r²SCAN predicts that tetragonal LuTiGe (P4/nmm) has a volume-specific absorption cross-section σ_abs/V of a small sphere in H₂O (400–700 nm) of 13 μm²/μm³ and a volume-specific absorption cross-section σ_abs/V of a small sphere in H₂O (700–1350 nm) of 5.5 μm²/μm³.